Computed values

tetragonal Ti5Al3 (I4/mmm) by r²SCAN → volume 16.3 Å³/atom
tetragonal NpF4 (I422) by r²SCAN → lead of parallel spins over the best other order 4 meV per magnetic atom